crystal	space group	case	theory	remark	mean distance from S to 3 Si neighbours (for the defect's S) [Å]
4H-SiC	P63mc	S on C's site next to a vacancy of C, 4H polytype, charge 0, C1 symmetry	RPBE at r2SCAN's lattice	the structure may be metastable in r2SCAN	2.172